Computed values

hexagonal MgY2GeS6 [No. 187], P = 8 GPa by DFT (PBE) -> relative volume variation -10.12 %
tetragonal Pb2ZrTiO6 [No. 123], P = 10 GPa by DFT (PBE) -> relative volume variation -5.284 %
calcite-type ZnCO3, P = 5 GPa by DFT (PBEsol) -> relative volume variation -3.589 %
trigonal HfSSe [No. 164], P = 4 GPa by PBE+D3(BJ) -> relative volume variation -8.199 %